DFT results

A substitutional Mg dopant in c-elemental silicon (charge +1, spin 3/2, about Td symmetry, nucleus: Si with 4 Si at 2.35 to 2.36 Å, 5.93 Å from the atom with the most spin, mean of 12 alike) was studied in HSE06, where its Voronoi spin population of the atom equals 0.036 electrons, its local s-channel spin population (PAW-sphere projection) equals 0.002 electrons, its N$_{p}$↑ − N$_{p}$↓ in the atom's PAW sphere equals 0.015 electrons and its d-projected spin magnetization within the atom's PAW sphere equals 0.001 electrons.
Au at the Hf position in monoclinic hafnium(IV) oxide (charge +2, spin 1/2, about C1 symmetry, nucleus: Au with 6 O at 1.96 to 2.07 Å, part of the defect, 2.86 Å from the atom with the most spin) was studied in r2SCAN on HSE06 geometries, where its Voronoi spin population of the atom equals -0.002 electrons.
Within DD-PBE0 on HSE06 geometries, a vacancy on the Si sublattice adjacent to F at the C position in 4H-carborundum [P6$_{3}$mc, No. 186] (4H polytype, charge +1, spin 1, on the hexagonal site of Si and the quasi-cubic site of C, about Cs symmetry, nucleus: Si with 4 C at 1.83 to 1.90 Å, 1.83 Å from the atom with the most spin, mean of 2 alike, the lower in isotropic coupling's size of 2 such) is found to have a Voronoi spin population of the atom of 0.012 electrons.
Within r2SCAN on HSE06 geometries, Zn at the Si position in beta-trisilicon tetranitride (charge -1, spin 1/2, about Cs symmetry, nucleus: Si with 4 N at 1.73 to 1.74 Å, 3.33 Å from the atom with the most spin, mean of 2 alike) is found to have a Voronoi spin population of the atom of 0.000 electrons.
Interstitial Cu in alpha-quartz SiO2 [P3221] (charge +2, spin 1/2, about C1 symmetry, nucleus: Cu with 4 O at 1.89 to 2.26 Å, part of the defect and with the most spin) was studied in HSE06, where its Voronoi spin population of the atom equals 0.781 electrons, its local s-channel spin population (PAW-sphere projection) equals 0.026 electrons, its N$_{p}$↑ − N$_{p}$↓ in the atom's PAW sphere equals -0.001 electrons and its d-projected spin magnetization within the atom's PAW sphere equals 0.758 electrons.